Compound & Symmetry & Theory & Inverse range of the screening [Å⁻¹] \\
\hline
thallium calcium bromide & Cmcm, #63 & a fit to the RPA's screening (on r²SCAN's bands) & 1.19 \\
Rb2RaMgBr6 & Fm-3m, #225 & a fit to the RPA's screening (on r²SCAN's bands) & 1.15 \\
HgIn2Se4 & I-4 & a fit to the RPA's screening (on r²SCAN's bands) & 1.18 \\
cubic Na3PSe4 & I-43m & a fit to the RPA's screening (on r²SCAN's bands) & 1.15 \\